First-principles data

BaCaPd4Sn2 (P-6m2) | r2SCAN | electron occupation of the 5p subshell per tin atom 3.1 | Sn 5p-band center vs. E_F (occupied states) -2.78 eV
BaPt6Sb4 (I-42m) | r2SCAN | electron occupation of the 5p subshell per barium atom 6.0 | Ba 5p-band center vs. E_F (occupied states) -13.57 eV | electron occupation of the 5d subshell per platinum atom 9.1 | Pt 5d-band center vs. E_F (occupied states) -3.41 eV | electron occupation of the 5s subshell per antimony atom 1.7 | Sb 5s-band center vs. E_F (occupied states) -10.04 eV